DFT results

tetragonal ZrBaO₃ [I4/mcm], [110], [001] shear strain component = +4.5% / AM05 / orientationally averaged electronic relative permittivity ε_r,∞ 4.922 / directionally averaged long-wavelength refractive index 2.219 [measured: unstrained ZrBaO3 (Pm-3m): electronic permittivity 4]
monoclinic Al₅Ti [C2/m] / MS2 / density of states within about 0.2 eV of the Fermi energy 0.642 states/eV per atom